DFT results

Q: What does r²SCAN+rVV10 give for rhombohedral CrW2Se2S4 (space group R3m, No. 160)?
A: The modulus of the Cr atomic spin moment with SO coupling is 2.04 Bohr magnetons.